DFT results

V_O–H complex near the Al2O3/Al0.25Ga0.75N(0001) interface, 0.8 Å into the amorphous Al2O3 from interface 1, the Ga face, (0001), of Al0.25Ga0.75N against Al2O3
functional: DFT-HSE06
remark: one site in one model; a metastable level; the passivant doesn't stay bonded at the defect; a nearby site is lower; a lower state of another sort isn't counted; this method missed its lab check
energy of the +3/+2 transition level relative to the valence-band edge of Al0.25Ga0.75N: 2.21 eV